Computed values

According to DFT-r2SCAN, the (001) surface plane of cubic Al [P4132] (6.9 Å thick film) has a density of states within about 0.2 eV of the Fermi level of 0.422 states/eV per atom. According to DFT-r2SCAN, cubic MgIr2In [Fm-3m] has a density of states within about 0.2 eV of the Fermi level of 0.268 states/eV per atom and a mean Fermi velocity of 9.691 10⁵ m/s. At the HSE12s level, tetragonal MnPdGa2 [P4/mmm] shows a density of states within about 0.2 eV of the Fermi level of 0.261 states/eV per atom, a spin polarisation near the Fermi level of 7.66 % and a largest spin moment on one atom of 3.816 μB. At the HSE12s level, hexagonal Zr4SnPN2 [P-6m2] shows a density of states within about 0.2 eV of the Fermi level of 0.279 states/eV per atom. At the DFT-PBEsol level, the (100) surface of ZrTiN [Pmn21] (7.9 Å film) shows a density of states within about 0.2 eV of the Fermi level of 0.904 states/eV per atom. According to DFT-PBEsol, the (010) surface of Ru2PtAl3 [Cmmm] (12.6 Å film) has a density of states within about 0.2 eV of the Fermi level of 0.444 states/eV per atom. According to DFT-HSE06, Ru3Co2Ni [P3m1] has a density of states within about 0.2 eV of the Fermi level of 0.436 states/eV per atom, a spin polarisation near the Fermi level of -3.11 % and a largest spin moment on one atom of 2.199 μB. According to rev-vdW-DF2, the (110) surface plane of monoclinic V9Mo2 [C2/m] (4.0 Å thick film) has a density of states within about 0.2 eV of the Fermi level of 1.113 states/eV per atom.